{"compound": "Co3AsO8(20-1) surface", "space_group": "C2/m", "system": "top layer half a layer of Co, then 4 O, from the bulk band edges", "method": "r²SCAN+U", "EA [eV]": 4.25}
{"compound": "BaV2F12(001) surface", "space_group": "C2", "system": "top layer F, then F and F", "method": "r²SCAN+rVV10", "energy per unit area to cleave the crystal [meV/Å²]": 10.5, "direction-averaged surface stress (tensile positive) [N/m]": -0.1}